monoclinic Pb$_2$SnCa$_3$Se$_6$ (C2/m) was studied in hybrid DFT (HSE06) (remark: doubtful: it includes the strain energy of another functional's geometry), where its energy of mixing from CaPbSe2 and CaSnSe2 in the P4/mmm structure equals 0.703 meV/atom. monoclinic PbSn$_2$Ca$_3$Se$_6$ (C2/m) was studied in rev-vdW-DF2, where its energy of mixing from CaPbSe2 and CaSnSe2 in the P4/mmm structure equals 0.474 meV/atom.